Calculated properties

Q: What does r2SCAN+rVV10 give for orthorhombic KMgCl3 (anion: Cl)?
A: The hydrolysis energy (forming HCl) is 0.07 eV per H₂O.

Task: estimate the r2SCAN+rVV10 result for Cs4Mg3Cl10 [No. 139] (anion: Cl).
Answer: hydrolysis energy (forming HCl) 0.25 eV per H₂O